Calculated properties

(100) PScSr surface (P4/nmm), 22.9 Å film by GGA-PBEsol => surface energy 0.88 J/m2
AsBiTe2Y4 (P2/m), neutral arsenic vacancy, 32-atom cell, from the pure elements by GGA-PBEsol => defect formation energy 4.19 eV
Fe4Rh5Zn (P4/mmm) by r²SCAN => computed band gap 0.00 eV
WMoGe4 (Cmmm) by PET-OMAD-S (machine-learned potential) => volume 14.9 Å³/atom